Simulation summary

Ba2ZnTeO6 (space group Fm-3m)
functional: r²SCAN, of the electrons alone, at long wavelengths
refractive index n: 2.070
birefringence: 0.000

Cu3PSe4 (space group Pmn21)
functional: r²SCAN, of the electrons alone, at long wavelengths
refractive index n: 3.542
birefringence: 0.107

Hf5O7F6 (space group #51)
functional: HSE06, of the electrons alone, at long wavelengths
refractive index n: 1.772
birefringence: 0.241

KMg(CO3)F (space group #174)
functional: r²SCAN, of the electrons alone, at long wavelengths
refractive index n: 1.495
birefringence: 0.117

FeSe2 (iron diselenide) (space group #205)
functional: r²SCAN, of the electrons alone
refractive index n: 4.201
birefringence: 0.000

RbHClF (space group #46)
functional: r²SCAN, of the electrons alone, at long wavelengths
refractive index n: 1.465
birefringence: 0.044

wulfenite (lead molybdate) (space group #88)
functional: r²SCAN, of the electrons alone, at long wavelengths
refractive index n: 2.220
birefringence: 0.089
measured: refractive index = 2.4 (wulfenite, at 589 nm), size of the birefringence = 0.121 (wulfenite, at 589 nm, uniaxial negative)

CuAlP4 (space group #76)
functional: r²SCAN, of the electrons alone, at long wavelengths
refractive index n: 3.231
birefringence: 0.114

MgBeF4 (space group #82)
functional: r²SCAN, of the electrons alone, at long wavelengths
refractive index n: 1.219
birefringence: 0.001

Rb2Ga12Se13 (space group #174)
functional: r²SCAN, of the electrons alone, at long wavelengths
refractive index n: 2.276
birefringence: 0.575

CuAl(SO4)2 (space group C2/m)
functional: r²SCAN, of the electrons alone, at long wavelengths
refractive index n: 1.610
birefringence: 0.046

ZnBe3Te4 (space group #115)
functional: r²SCAN, of the electrons alone
refractive index n: 2.668
birefringence: 0.011

Na3AlP2 (space group Ibam)
functional: r²SCAN, of the electrons alone, at long wavelengths
refractive index n: 2.385
birefringence: 0.201

YVO4 (space group I41/amd)
functional: r²SCAN, of the electrons alone, at long wavelengths
refractive index n: 1.990
birefringence: 0.189
measured: refractive index = 2.1 (tetragonal, single crystal, average index), size of the birefringence = 0.2268 (single crystal, at 589 nm, positive uniaxial)

KY(CO3)2 (space group P312)
functional: r²SCAN, of the electrons alone, at long wavelengths
refractive index n: 1.589
birefringence: 0.171

RbKO (space group #216)
functional: PBEsol, of the electrons alone, at long wavelengths
refractive index n: 1.843
birefringence: 0.000

hexagonal sodium antimonide
functional: r²SCAN, of the electrons alone, at long wavelengths
refractive index n: 2.671
birefringence: 0.030

KIn(OH)4 (space group #82)
functional: r²SCAN, of the electrons alone, at long wavelengths
refractive index n: 1.500
birefringence: 0.016

Cs2CaHfO4 (space group #82)
functional: r²SCAN, of the electrons alone, at long wavelengths
refractive index n: 1.734
birefringence: 0.029

K2Sn2O3 (space group #155)
functional: PBEsol, of the electrons alone, at long wavelengths
refractive index n: 2.282
birefringence: 0.236

La3AgGeSe7 (space group #173)
functional: r²SCAN, of the electrons alone, at long wavelengths
refractive index n: 2.807
birefringence: 0.008

Cs2LiF3 (space group #63)
functional: r²SCAN, of the electrons alone, at long wavelengths
refractive index n: 1.506
birefringence: 0.012

Y2O3 (yttria) (space group #167)
functional: r²SCAN, of the electrons alone, at long wavelengths
refractive index n: 1.965
birefringence: 0.052
measured: Y2O3 (phase not stated): refractive index = 1.97 (at 589 nm, 7-coordinate polymorph)

K4Ba5W7O28 (space group #81)
functional: r²SCAN, of the electrons alone, at long wavelengths
refractive index n: 1.725
birefringence: 0.013